ScPd5Ag2 (I4/mmm) | r²SCAN | absorption cross section per particle volume (C_abs/V) for a small sphere immersed in water, 400 to 700 nm: 14 μm²/μm³ | absorption cross section per particle volume (C_abs/V) for a small sphere immersed in water, 700 to 1350 nm: 4.7 μm²/μm³
Tl3PO3S (P63) | r²SCAN+rVV10 | energy above hull (E_hull): 44 meV/atom | cohesive energy E_c: 4.15 eV per atom | mass per unit volume: 6.93 g cm⁻³ | formation energy E_f calculated with spin–orbit coupling (SOC): -1.316 eV per atom
Al2SiTe6 (C2/c) | r²SCAN+rVV10 | n-type DOS effective mass: 2.7 m₀ | effective density of states at the conduction band edge at 300 K: 1.1e+20 per cm³ | gap to the next-higher conduction band: 0.05 eV | valence-band hole effective mass: 1.4 m₀ | hole DOS mass m_dh: 2.3 m₀ | effective density of states for holes at T = 300 K: 8.5e+19 per cm³
La4SbAsTe2 (P2/m) | r²SCAN+rVV10 | unscreened Drude plasma energy: 3.45 eV | minimum unscreened plasma energy over polarizations: 3.30 eV | lowest plasmon frequency: 1.30 eV | width of the transparency window above the plasmon: 0.24 eV | solar absorptance of an opaque sample: 63 % | luminous transmittance of a 10 nm thick film: 55 %
K4Sb3 (Cmcm) | r²SCAN+rVV10 | unscreened Drude plasma energy: 1.33 eV | minimum unscreened plasma energy over polarizations: 0.35 eV | lowest plasmon frequency: 1.13 eV | onset of interband transitions: 0.81 eV | width of the transparency window above the plasmon: 0.00 eV | solar absorptance of an opaque sample: 74 %
ScTaN2 (R3m) | HSE | calculated smallest direct gap: 0.67 eV | calculated band-gap energy (incl. SOC): 0.29 eV | calculated minimum direct band gap with spin-orbit coupling: 0.52 eV
Mg7Bi3N2 (Cmmm) | r²SCAN+rVV10 | CIE L*: 67 | CIE 1976 a* coordinate: -7 | CIELAB b*: -3 | CIELAB chroma C*: 7
SrFe2AmO6 (Pmn21) | r²SCAN+U | average net Bader charge per Sr atom: 1.62 e | average net Bader charge per Fe atom: 1.89 e | average net Bader charge per Am atom: 2.32 e | average net Bader charge per O atom: -1.28 e